| crystal | space group | case | theory | remark | surface formation energy [J/m2] |
|---|---|---|---|---|---|
| Sr3MgIn | Cmcm | (001) surface, 8.7 Å film | DFT-LDA | doubtful: it includes the strain energy of another functional's geometry | 0.7 |
| (110)-oriented ZrTa₅Nb₄ surface | P4/mmm | 9.3 Å film | HSE06 hybrid DFT | doubtful: it includes the strain energy of another functional's geometry | 2.2 |
| Mo2BC | Cmcm | (001) surface, 9.1 Å film | MACE-MPA-0 (machine-learned potential) | - | 2.9 |
| (110)-oriented PdAl₄Si surface | I4₁/amd | 4.2 Å film | HSE06 hybrid DFT | doubtful: it includes the strain energy of another functional's geometry | 1.2 |
| (112̄0)-oriented Ga₂Al₂NP₃ surface | P3m1 | 9.2 Å film | DFT (PBEsol) | - | 0.4 |
| (101̄0)-oriented Zr₂VCo₃ surface | P6₃/mmc | 13.0 Å film | DFT (PBEsol) | - | 2.5 |
| (112̄0)-oriented La₂Ni₃Ge surface | P6̄m2 | 8.2 Å film | DFT (PBEsol) | - | 1.4 |
| (001)-oriented Nb₂W surface | I4/mmm | 4.9 Å film | r²SCAN+SOC | - | 2.6 |